Simulation summary

G0W0@ωB97X-D3(BJ)//ωB97X-D3(BJ) gives gaseous GeF(OH) (name: fluoro(hydroxo)germanium) (remark: not checked against measurements) a binding energy of occupied level 7, counted from the highest, with levels of like energy grouped of 31.2 eV and a binding energy of occupied level 8, counted from the highest, with levels of like energy grouped of 35.7 eV.

G0W0@ωB97X-D3(BJ)//ωB97X-D3(BJ) gives gaseous Sb(SiH3) (name: (silyl)antimony) (remark: not checked against measurements) a binding energy of occupied level 7, counted from the highest, with levels of like energy grouped of 18.2 eV and a binding energy of occupied level 8, counted from the highest, with levels of like energy grouped of 18.7 eV.

G0W0@ωB97X-D3(BJ)//ωB97X-D3(BJ) predicts that gaseous LaCl2(OMe) (name: dichloro(methoxo)lanthanum) (remark: not checked against measurements) has a binding energy of occupied level 7, counted from the highest, with levels of like energy grouped of 11.8 eV, a binding energy of occupied level 8, counted from the highest, with levels of like energy grouped of 14.7 eV, a binding energy of occupied level 9, counted from the highest, with levels of like energy grouped of 15.5 eV, a binding energy of occupied level 10, counted from the highest, with levels of like energy grouped of 21.6 eV, a binding energy of occupied level 11, counted from the highest, with levels of like energy grouped of 23.0 eV and a binding energy of occupied level 12, counted from the highest, with levels of like energy grouped of 26.4 eV.

G0W0@ωB97X-D3(BJ)//ωB97X-D3(BJ) predicts that gaseous Al(SiH3)2 (name: bis(silyl)aluminium) (remark: not checked against measurements) has a binding energy of occupied level 7, counted from the highest, with levels of like energy grouped of 12.9 eV, a binding energy of occupied level 8, counted from the highest, with levels of like energy grouped of 17.6 eV and a binding energy of occupied level 9, counted from the highest, with levels of like energy grouped of 17.8 eV.

G0W0@ωB97X-D3(BJ)//ωB97X-D3(BJ) gives gaseous CrOBr3 (name: tribromooxochromium) (remark: not checked against measurements) a binding energy of occupied level 7, counted from the highest, with levels of like energy grouped of 12.1 eV, a binding energy of occupied level 8, counted from the highest, with levels of like energy grouped of 12.5 eV, a binding energy of occupied level 9, counted from the highest, with levels of like energy grouped of 12.6 eV, a binding energy of occupied level 10, counted from the highest, with levels of like energy grouped of 12.6 eV, a binding energy of occupied level 11, counted from the highest, with levels of like energy grouped of 12.8 eV and a binding energy of occupied level 12, counted from the highest, with levels of like energy grouped of 13.3 eV.

G0W0@ωB97X-D3(BJ)//ωB97X-D3(BJ) predicts that gaseous WF5(OtBu) (name: (tert-butoxo)pentafluorotungsten) (remark: not checked against measurements) has a binding energy of occupied level 7, counted from the highest, with levels of like energy grouped of 14.9 eV, a binding energy of occupied level 8, counted from the highest, with levels of like energy grouped of 15.0 eV, a binding energy of occupied level 9, counted from the highest, with levels of like energy grouped of 15.0 eV, a binding energy of occupied level 10, counted from the highest, with levels of like energy grouped of 15.3 eV, a binding energy of occupied level 11, counted from the highest, with levels of like energy grouped of 15.7 eV and a binding energy of occupied level 12, counted from the highest, with levels of like energy grouped of 16.2 eV.

G0W0@ωB97X-D3(BJ)//ωB97X-D3(BJ) predicts that gaseous ZrH2 (name: zirconium dihydride) (remark: not checked against measurements) has a binding energy of occupied level 7, counted from the highest, with levels of like energy grouped of 37.3 eV.

G0W0@ωB97X-D3(BJ)//ωB97X-D3(BJ) gives gaseous Mo(CO) (name: carbonylmolybdenum) (remark: not checked against measurements) a binding energy of occupied level 7, counted from the highest, with levels of like energy grouped of 14.2 eV, a binding energy of occupied level 8, counted from the highest, with levels of like energy grouped of 14.5 eV, a binding energy of occupied level 9, counted from the highest, with levels of like energy grouped of 17.7 eV and a binding energy of occupied level 10, counted from the highest, with levels of like energy grouped of 33.0 eV.